First-principles data

At the r2SCAN+rVV10 level, WB2S4 in P3m1 shows a bulk modulus of 59 GPa.
According to r2SCAN meta-GGA, CsPbSb in P3m1 has a bulk modulus of 20 GPa.
At the r2SCAN meta-GGA level, tetragonal intermetallic NaCa$_{3}$Mn$_{4}$Sn$_{4}$ in P4mm shows a bulk modulus of 44 GPa.
At the r2SCAN meta-GGA level, hexagonal tantalum tungsten boride Ta$_{3}$W$_{2}$B$_{12}$ in P6/mmm shows a bulk modulus of 306 GPa.
According to r2SCAN+U, monoclinic titanium tin vanadium oxide Ti$_{4}$SnV$_{2}$O$_{15}$ in C2/c has a bulk modulus of 172 GPa.
According to r2SCAN meta-GGA, Co3Ge3Si4 in Im-3m has a bulk modulus of 166 GPa.
According to r2SCAN+rVV10, hexagonal gold molybdenum telluride AuMo$_{3}$Te$_{3}$ in P6$_{3}$/m has a bulk modulus of 53 GPa.
According to DFT (PBEsol), tetragonal cobalt beryllium silicide Co$_{2}$Be$_{2}$Si in I4/mmm has a bulk modulus of 211 GPa.
According to r2SCAN meta-GGA, SrLaNiH5 in P21/c has a bulk modulus of 43 GPa.
At the DFT (PBEsol) level, monoclinic titanium oxide TiO$_{2}$ in C2/m shows a bulk modulus of 81 GPa. Experiment gives TiO2 (rutile, P42/mnm) a bulk modulus of 210 GPa (298 K).
According to r2SCAN meta-GGA, orthorhombic intermetallic Ag$_{4}$Au$_{3}$Cd$_{4}$ in Immm has a bulk modulus of 102 GPa.
At the r2SCAN+rVV10 level, rhombohedral Po$_{3}$Se$_{4}$ in R$\bar{3}$m shows a bulk modulus of 46 GPa.